{"compound": "silicon (100)-(2×1) surface, dimer dangling bonds each saturated by one H", "system": "reaction Si-H* + MoO2Cl2 → Si-MoO2Cl* + HCl (ligand exchange on a hydrogen-ended surface), periodic surface cell, 1.18 nm²", "method": "transition-state theory on HSE06-D3(BJ)//r2SCAN+rVV10", "remark": "not checked against measurements", "log10 k_ads→TS (k in s⁻¹) at 300 °C": 2.5, "log10 k_ads→TS (k in s⁻¹) at 400 °C": 4.1}